Computed values

* a-InGaZnO (In:Ga:Zn = 2:3:1), O atom (neighbours Ga at 1.93 Å (which has 5 O), In at 2.05 Å (5 O), In at 2.15 Å (5 O); 2.51 Å from the defect) at an O vacancy with one H 2.5 Å away (charge -1; as H on metal; the missing O was bonded to 2 In, 1 Ga and 1 Zn; the metals nearest to the vacant site are In at 1.6 Å, Ga at 1.7 Å, Zn at 2.3 Å, In at 2.6 Å and In at 3.5 Å): r²SCAN (remark: not checked against measurements; a learned potential made the glass; metals trap two of the electrons, and in HSE06 such forms are almost never as stable as charge +1; without the cell's charged background, about 0.2 eV higher per unit of positive charge; with the core hole its sign may differ) ΔE$_{B}$(O 1s, initial state) with respect to the pristine-film O average -0.68 eV, initial-state O 1s core-level shift (CLS) from the same atom's binding energy in the pristine structure -0.72 eV
* non-crystalline In-Zn oxide of metal composition In:Zn = 1:5, O atom (bonded to 2 In and 2 Zn; 2.84 Å from the defect) at interstitial H (charge -1; as H on metal; nearest metals Zn at 1.7 Å, Zn at 1.7 Å, Zn at 2.6 Å, In at 2.6 Å and In at 3.3 Å): r²SCAN (remark: not checked against measurements; a learned potential made the glass; usually not the lowest form at this charge; without the cell's charged background, about 0.2 eV higher per unit of positive charge; with the core hole its sign may differ) ΔE$_{B}$(O 1s, initial state) with respect to the pristine-film O average 0.27 eV, initial-state O 1s core-level shift (CLS) from the same atom's binding energy in the pristine structure 0.14 eV